{"formula": "NaAuCl2", "sg": "P4/mmm", "xc": "PET-OMat-S (machine-learned potential)", "lowest optical phonon frequency at Γ (imaginary shown as negative) [cm-1]": 35.02}
{"formula": "Al4TeSeS2", "sg": "P3m1", "xc": "PET-OMAD-S+D3(BJ) (machine-learned potential)", "lowest optical phonon frequency at Γ (imaginary shown as negative) [cm-1]": 28.62}
{"formula": "GaAl₃O₆", "sg": "R3̄", "case": "-1% (0001) biaxial strain", "xc": "DFT (PBEsol)", "lowest optical phonon frequency at Γ (imaginary shown as negative) [cm-1]": 213.9, "mean clamped-ion dielectric constant": 3.351, "orientationally averaged refractive index in the long-wavelength limit": 1.831, "linear birefringence (e-ray index minus o-ray index)": 0.029}
{"formula": "HfSSe", "sg": "P3m1", "case": "+2% uniaxial strain along [11-20]", "xc": "PBE+D3(BJ)", "lowest optical phonon frequency at Γ (imaginary shown as negative) [cm-1]": 109.2}